Calculated properties

* ScPtGa (Pnma), (010) top surface, current along [100], single crystal with fully diffuse surfaces: r2SCAN + a Boltzmann size-effect model (remark: not checked against measurements; its bulk resistivity comes from a calculation that missed its lab check) square-wire resistivity at 295 K and 5 nm linewidth 34.2 μΩ cm, square-wire resistivity at 295 K and 10 nm linewidth 28.0 μΩ cm, square-wire resistivity at 295 K and 20 nm linewidth 24.9 μΩ cm
* alpha-WB (No. 141), (001)-oriented single crystal, current direction [100], completely diffuse boundary scattering at the surfaces: r2SCAN + a Boltzmann size-effect model (remark: not checked against measurements; its bulk resistivity comes from a calculation that missed its lab check) square-wire resistivity at 295 K and 5 nm linewidth 31.5 μΩ cm, square-wire resistivity at 295 K and 10 nm linewidth 22.3 μΩ cm, square-wire resistivity at 295 K and 20 nm linewidth 17.5 μΩ cm
* Pd₂In (No. 62), orientation-averaged, single crystal, diffuse surface scattering (p = 0): r2SCAN + a Boltzmann size-effect model (remark: not checked against measurements; its bulk resistivity comes from a calculation that missed its lab check) square-wire resistivity at 295 K and 5 nm linewidth 44.8 μΩ cm, square-wire resistivity at 295 K and 10 nm linewidth 29.2 μΩ cm, square-wire resistivity at 295 K and 20 nm linewidth 21.1 μΩ cm, square-wire resistivity at 295 K and 50 nm linewidth 16.3 μΩ cm
* Ni₃Sn₄ (No. 12), (111)-oriented single crystal, current direction [11̄0], completely diffuse boundary scattering at the surfaces: r2SCAN + a Boltzmann size-effect model (remark: not checked against measurements; its bulk resistivity comes from a calculation that missed its lab check) square-wire resistivity at 295 K and 5 nm linewidth 68.2 μΩ cm, square-wire resistivity at 295 K and 10 nm linewidth 43.0 μΩ cm, square-wire resistivity at 295 K and 20 nm linewidth 30.5 μΩ cm